Within HSE06 hybrid DFT, rhombohedral ordered Mg₀.₂Cd₀.₈S₀.₈Te₀.₂ (R3m, rhombohedral) (+2.4% [0001] uniaxial strain) is found to have a calculated direct gap E_g,dir of 0.675 eV, an energy relative to the unstrained structure of 3.244 meV atom⁻¹ and a uniaxial tensile stress (negative in compression) of 1.650 GPa. Within optPBE-vdW, rhombohedral BiSTeTl (R3m, rhombohedral) (fixed KBiSTe cell) is found to have a calculated direct gap E_g,dir of 0.648 eV. triclinic BaLaNbO₆Zn (P1, triclinic) was studied in DFT (PBEsol), where its calculated direct gap E_g,dir equals 3.218 eV. Within HSE06 hybrid DFT, monoclinic As₂Bi₃Ca₃PS₃ (Cm, monoclinic) is found to have a calculated direct gap E_g,dir of 1.509 eV and a hole effective mass (harmonic mean over directions) of 0.443 m_e. monoclinic C₂H₅N₃S₃ (Cc, monoclinic) was studied in evGW0@r2SCAN, where its calculated direct gap E_g,dir equals 4.116 eV. Within HSE06 hybrid DFT, ScLu5N6 (C2/m) is found to have a calculated direct gap E_g,dir of 1.522 eV and a hole effective mass (harmonic mean over directions) of 0.321 m_e. Within SOGGA, LuZnF5 (C2/c) is found to have a calculated direct gap E_g,dir of 4.779 eV. Within HSE12, orthorhombic BaO₄Pb₃ (Cmmm, orthorhombic) is found to have a calculated direct gap E_g,dir of 1.095 eV. Within HSE06+D3, monoclinic C₂₀H₈S₂ (P2₁/c, monoclinic) (at p = 4 GPa) is found to have a calculated direct gap E_g,dir of 2.572 eV. orthorhombic GePb₃S₂Se₂ (Cmmm, orthorhombic) was studied in HSE06 hybrid DFT, where its calculated direct gap E_g,dir equals 0.496 eV and its optical transition energy (median) equals 2.955 eV. Within HSE06 hybrid DFT, orthorhombic S₂TeY₂ (Immm, orthorhombic) is found to have a calculated direct gap E_g,dir of 2.940 eV. Cu6PbWS8 (F-43m) (on the lattice of Cu6PbWSe8) was studied in HSE06 hybrid DFT, where its calculated direct gap E_g,dir equals 0.705 eV.